## 4H-zinc(II) sulfide, point defect Ga_Zn (site 1 of 2), substituted fraction x = 1/16
r²SCAN+rVV10 results
remark: doubtful: the moment doesn't fit the electron count, so bands are partly filled on this k-mesh
net spin magnetic moment per cell: 0.674 μB
maximum local spin moment: 0.154 μB